{"formula": "rhombohedral Pb2Zn3S5", "sg": "#160", "case": "at 3 GPa", "xc": "r2SCAN meta-GGA", "computed Eg (direct) [eV]": 1.183}
{"formula": "orthorhombic VW3Se8", "sg": "#25", "case": "-1.5% biaxial strain in the (010) plane, other dimensions held", "xc": "HSE06+D3(BJ)", "mean density of states in a window of roughly ±0.4 eV centred on EF [states/eV per atom]": 0.171}
{"formula": "perovskite bismuth indate", "sg": "#33", "case": "+1.6% uniaxial strain along [010]", "xc": "PET-OMAD-S (machine-learned potential)", "energy relative to the unstrained structure [meV per atom]": 1.325, "tension-positive uniaxial stress [GPa]": 1.942}
{"formula": "orthorhombic TaW3Cu2", "sg": "#65", "xc": "HSE06 hybrid DFT", "ΘD (elastic) [K]": 299.3}